Simulation summary

| Crystal | Symmetry | Theory | Bulk modulus B [GPa] |
|---|---|---|---|
| BaO$_{8}$P$_{2}$Pt | C2/m, no. 12 | DFT-r2SCAN | 75 |